Computed values

DD-PBE0 on HSE06 geometries gives C on O's site in wurtzite ZnO in P63mc (charge 0, spin 1, about C1 symmetry, nucleus: Zn with 3 O at 1.96 to 1.98 Å and 1 C at 2.05 Å, 2.05 Å from the atom with the most spin) (remark: the isotropic part lacks core polarization) an isotropic part of the zinc-67 hyperfine coupling of 24.3 MHz and an axial hyperfine parameter b(⁶⁷Zn) (where A∥ = a + 2b) of 5.29 MHz.